Simulation summary

## pristine RuAl(110), ordered monolayer of the carboxylic acid C3H6O2 (R-COOH → RCOO* + ½ H2, R = ethyl), 3.99 molecules per nm², 1 per cell
BEEF-vdW on rev-vdW-DF2 geometries results
remark: not checked against measurements; r2SCAN+rVV10's magnetism here may be an artefact
reaction energy per molecule (from the uncoated surface and the gas, negative if favourable): -1.14 eV
work function of the uncoated surface: 4.91 eV

## unmodified ZrO₂(001) in the monoclinic phase, ordered monolayer of the alcohol C10H5F17O (R-OH → RO* + H*, R = 1H,1H,2H,2H-perfluorodecyl, H* on a surface anion), 3.73 molecules per nm², 1 per cell
rev-vdW-DF2 results
remark: not checked against measurements; the surface may rebuild to a lower form
reaction energy per molecule (from the uncoated surface and the gas, negative if favourable): -2.52 eV
reaction energy per area (from the uncoated surface and the gas, negative if favourable): -9.4 eV/nm²

## bare Cu(100), ordered monolayer of the thiol C6H5F9S (R-SH → RS* + ½ H2, R = 1H,1H,2H,2H-perfluorohexyl), 2.25 molecules per nm², 1 per cell
r2SCAN+rVV10 on rev-vdW-DF2 geometries results
remark: not checked against measurements; without the metal adatoms that real thiolates bind
reaction energy per molecule (from the uncoated surface and the gas, negative if favourable): -2.32 eV